First-principles data

compound & case & functional & remark & TS energy vs. gas-phase reactant [eV] \\
\hline
*HCOOH → *HCOO + *H on Ru(101̄5) predosed with oxygen to 8.9 atoms nm⁻² & lateral cell area: 1.35 nm² & optB88-vdW//rev-vdW-DF2 & the same calculation in rev-vdW-DF2 missed its lab check on clean surfaces' barriers; the layer rearranges into a higher form than its reference, and a lower one may exist; the search may have missed a lower arrangement of the layer; any barrier to entering the layer is left out & -0.11 \\
Rh(acac)(CO)₂* → Rh(CO)₂* + acac* on Rh(111)/CH₃ (6.4 CH₃ per nm²) & 1.57 nm² cell, acac: acetylacetonate & RPBE//rev-vdW-DF2 & any barrier to entering the layer is left out; DFT didn't follow the whole path & 3.92 \\